titanium monosilicide in F-43m | r²SCAN | relative energy vs. the Pnma polymorph 1364 meV atom⁻¹
palladium monosilicide in F-43m | PBE (remark: doubtful: it includes the strain energy of another functional's geometry) | relative energy vs. the Pnma polymorph 496.8 meV atom⁻¹